Computed values

* Si, substitutional sulfur impurity, charge +1, spin 1/2, about Td symmetry, nucleus: Si with 4 Si at 2.36 Å, 6.59 Å from the atom with the most spin, mean of 12 alike: HSE06 atomic spin population (Voronoi partitioning) 0.000 electrons